DFT results

HfSSe(Se-Hf-S)/HfSe2 in AbC CbA stacking, HfSSe on top and its atoms listed from the bottom, stacking listed bottom to top, anions in uppercase, layers strained to a common in-plane lattice constant by HSE06-D3(BJ) on r2SCAN+rVV10 geometries (remark: not checked against measurements; sensitive to the layer spacing, which this method didn't relax) -> energy relative to AbC AcB stacking 114.90 meV per unit cell